DFT results

When a 2D form of tungsten disulfide (under an in-plane biaxial strain of +0.8%) is calculated with PET-OMat-S (machine-learned potential) (remark: without LO-TO splitting), the highest zone-center phonon frequency is 422 cm-1.
We ran DFT (r2SCAN) on tantalum pentoxide (space group Pmmn, no. 59) and found that its shear modulus (Hill average) is 63.97 GPa, its Young's modulus (Hill average) is 174.6 GPa, its Poisson's ratio (Hill average) is 0.365, its longitudinal speed of sound in a polycrystal is 6.296 km/s and its transverse speed of sound in a polycrystal is 2.903 km/s. As measured, Ta2O5 (phase not stated) has a shear modulus of 58 GPa (effective C44 of textured sputtered film, surface acoustic waves), a Young's modulus of 133 GPa (film, dual ion beam sputtered), a Poisson's ratio of 0.29 (film), a longitudinal speed of sound of 4.8 km/s (textured sputtered film, surface acoustic waves) and a transverse speed of sound of 2.6 km/s (textured sputtered film, surface acoustic waves).
We ran vdW-DF-cx on zirconium monobromide (space group R3̄m, no. 166) (+2.4% biaxial strain parallel to (0001)) (remark: doubtful) and found that its density of states within about 0.2 eV of the Fermi level is 0.166 states/eV per atom.
When a 2D form of SnCdSe₂ (uniaxial strain ε_xx = +1.5%, x ∥ shortest lattice vector) is calculated with DFT (r2SCAN), the transverse strain in the plane is -0.150 %.
We ran DFT-PBEsol on Mn₃Ni₂AgP₃ (space group Amm2, no. 38) (-1.6% biaxial strain parallel to (001)) and found that its volume is 11.9 Å³/atom.
When Pb2SnHfO6 (space group P4/mmm) is calculated with DFT-PBEsol, the mean electron effective mass is 0.28 m_e.
When BaNi₂GeSn (space group I4mm, no. 107) (uniaxially strained by +3% along [110], zero transverse strain) is calculated with DFT-PBE, the mean distance to the nearest neighbour is 2.642 Å, the shortest distance from Ba to its first shell of neighbours is 3.496 Å and the longest distance from Ba to its first shell of neighbours is 4.467 Å.
We ran PET-OMat-S (machine-learned potential) on Y₂Ru₃Fe₃Si₄ (space group P2/m, no. 10) and found that its lowest optical phonon at the zone centre (negative if imaginary) is -25.90 cm⁻¹.